Simulation summary

- cubic Cr3B (Pm-3n): DFT (r2SCAN) bulk modulus 298 GPa
- VIr3 (I4/mmm): DFT (PBE) bulk modulus 318 GPa
- hexagonal dinickel silicide (P-62m): DFT (r2SCAN) bulk modulus 216 GPa [expt.: Ni2Si (orthorhombic Pbnm, Pnma): bulk modulus 147 GPa (x-ray diffraction)]
- tetragonal NaNi2As2 (I4/mmm): DFT (r2SCAN) bulk modulus 73 GPa
- tetragonal Li2CdGe (P4/nmm): DFT (r2SCAN) bulk modulus 47 GPa
- tetragonal GdAg3 (I4/mmm): DFT (r2SCAN) bulk modulus 81 GPa
- cubic YNiPdSn (F-43m): DFT (r2SCAN) bulk modulus 117 GPa
- cubic VMn2Zn (Fm-3m): DFT (r2SCAN) bulk modulus 94 GPa
- half-Heusler MgAuSn (F-43m): DFT (r2SCAN) bulk modulus 80 GPa
- tetragonal YIn (P4/mmm): DFT (r2SCAN) bulk modulus 62 GPa
- orthorhombic YOsGa (Pnma): DFT (r2SCAN) bulk modulus 130 GPa
- Cu3Au-type Pt3In: DFT (r2SCAN) bulk modulus 220 GPa
- cubic Ti2TcZn (Fm-3m): DFT (r2SCAN) bulk modulus 169 GPa
- trigonal Hf3Cu2P4 (P-3m1): DFT (r2SCAN) bulk modulus 143 GPa
- elpasolite Cs2NaInF6: DFT (r2SCAN) bulk modulus 41 GPa
- cubic LaEuIr4 (F-43m): DFT (r2SCAN) bulk modulus 184 GPa